Zr6Co4AgAu (I4/mmm); MS2 (remark: doubtful: it includes the strain energy of another functional's geometry); ΔE$_{mix}$ vs. P4/mmm Zr$_3$Co$_2$Au and P4/mmm Zr$_3$Co$_2$Ag 66.26 meV per atom